Calculated properties

- Y3SnC in Pm-3m, (100) surface: RPBE DFT-RPBE adsorption energy E$_{ad}$ of molecularly adsorbed N$_2$ -2.43 eV
- Rh/ZnS(1 ML)/Ge(110): PBEsol line-up and work functions (HSE06 valence edge cancels) pinning factor S 0.17